With optB88-vdW//rev-vdW-DF2, we obtain for Al(CH3)2 adsorbed on Al-terminated θ-CuAl2(001) precovered with 3.8 (Cp) per nm² (1.83 nm² cell) (remark: the same calculation in rev-vdW-DF2 missed its lab check on clean surfaces; the surface itself rearranges; an adsorbed state may be short-lived; the search may have missed a lower arrangement of the layer; the clean surface's cell may differ in width) a change in adsorption energy from the clean surface (positive if weaker) of 0.58 eV.
Calculations on a single O atom bound to the Mo(110) slab already carrying 2.3 C2H5C5H4 fragments per nm² (1.75 nm² surface supercell) with r²SCAN+rVV10//rev-vdW-DF2 (remark: the same calculation in rev-vdW-DF2 missed its lab check on clean surfaces; the clean surface's cell may differ in width) yield a change in adsorption energy from the clean surface (positive if weaker) of -0.09 eV.
Calculations on COOH adsorbed on Ir(111) precovered with 1.9 hfac per nm² (1.61 nm² cell, hfac: hexafluoroacetylacetonate) with rev-vdW-DF2 (remark: this method missed its lab check on clean surfaces; the clean surface's cell may differ in width) yield a change in adsorption energy from the clean surface (positive if weaker) of 0.13 eV.
With r²SCAN+rVV10//rev-vdW-DF2, we obtain for the SiHCl3 adsorbate on the Si termination of Mo3Si(110) with an existing PF3 adlayer (3.7 PF3 nm⁻²) (1.35 nm² surface supercell) (remark: the same calculation in rev-vdW-DF2 missed its lab check on clean surfaces; it binds differently on the clean surface) a change in adsorption energy from the clean surface (positive if weaker) of -0.10 eV.
With RPBE//rev-vdW-DF2, we obtain for IrCl(CO)3 adsorbate on the Si-terminated (011) surface of IrSi (axis setting b < a < c) precovered with 7.6 I atoms per nm² (1.57 nm² surface supercell) (remark: the same calculation in rev-vdW-DF2 missed its lab check on clean surfaces; an adsorbed state may be short-lived; it may split as it lands; it binds differently on the clean surface) a change in adsorption energy from the clean surface (positive if weaker) of 1.88 eV.
Calculations on HCOO adsorbed on the (211) face of rhodium with an existing adlayer of 1.7 acac/nm² (1.78 nm² cell, acac: acetylacetonate) with rev-vdW-DF2 (remark: this method missed its lab check on clean surfaces; the clean surface's cell may differ in width) yield a change in adsorption energy from the clean surface (positive if weaker) of 0.00 eV.
Calculations on CH3CH2I adsorbed on Ru(0001) precovered with 1.3 cod per nm² (1.59 nm² cell, cod: 1,5-cyclooctadiene) with rev-vdW-DF2 (remark: this method missed its lab check on clean surfaces; the clean surface's cell may differ in width) yield a change in adsorption energy from the clean surface (positive if weaker) of 0.21 eV.
With rev-vdW-DF2, we obtain for Sc(Me-amd)3 adsorbed on Al/Sc-terminated Al3Sc(111) precovered with 6.9 H per nm² (2.03 nm² cell, Me-amd: N,N'-dimethylacetamidinate) (remark: this method missed its lab check on clean surfaces; the search may have missed a lower arrangement of the layer; it binds differently on the clean surface) a change in adsorption energy from the clean surface (positive if weaker) of 0.62 eV.
Calculations on CoCp2 adsorbed on Co/Si-terminated CoSi(100) precovered with 6.4 Cl per nm² (1.56 nm² surface supercell) with optB88-vdW//rev-vdW-DF2 (remark: the same calculation in rev-vdW-DF2 missed its lab check on clean surfaces; includes a transfer of charge that depends on the cell, and is probably overstated; it binds differently on the clean surface) yield a change in adsorption energy from the clean surface (positive if weaker) of -0.96 eV.
With rev-vdW-DF2, we obtain for SiH2I2 coadsorbed with a pre-existing acetylacetonate adlayer (1.9 acac per nm²) on a Ni/Si-terminated NiSi(111) slab (1.54 nm² cell, acac: acetylacetonate) (remark: this method missed its lab check on clean surfaces; an adsorbed state may be short-lived; the clean surface's cell may differ in width; it binds differently on the clean surface) a change in adsorption energy from the clean surface (positive if weaker) of 0.04 eV.